Calculated properties

## cinnabar (HgS), -1.5% biaxial strain in the (10-10) plane
r2SCAN+D3(BJ) results
remark: doubtful: two programs disagree under rev-vdW-DF2
largest Hg–ligand distance in the first coordination shell: 2.392 Å

## ZnHgBeS₃ (Imm2), -1.5% biaxial strain in the (100) plane
r2SCAN meta-GGA results
largest Hg–ligand distance in the first coordination shell: 2.525 Å
lattice strain Δd/d0 of the (100) planes: 1.276 %

## GaHgBr₄ (P1̄)
r2SCAN+D3(BJ) results
largest Hg–ligand distance in the first coordination shell: 2.645 Å

## ZnHg₂MgCd₂S₆ (Cm), -3% biaxial strain in the (001) plane
r2SCAN meta-GGA results
largest Hg–ligand distance in the first coordination shell: 2.563 Å
lattice strain Δd/d0 of the (001) planes: 3.465 %

## HgMn₃Te₄ (P1), +3% uniaxial strain along [010]
r2SCAN meta-GGA results
largest Hg–ligand distance in the first coordination shell: 2.861 Å
avg. transverse strain εT: -0.944 %

## CdZn3Hg2S5Se (Cm), +1.2% biaxial strain in the (001) plane
HSE06 hybrid DFT results
largest Hg–ligand distance in the first coordination shell: 2.634 Å
lattice strain Δd/d0 of the (001) planes: -0.950 %

## HgBeS₂ (Cm), +1.5% biaxial strain in the (001) plane
r2SCAN meta-GGA results
largest Hg–ligand distance in the first coordination shell: 2.575 Å
lattice strain Δd/d0 of the (001) planes: -1.287 %

## Hg₄MgSeTe₄ (Imm2), at 2 GPa
r2SCAN meta-GGA results
largest Hg–ligand distance in the first coordination shell: 2.804 Å
relative volume change: -4.297 %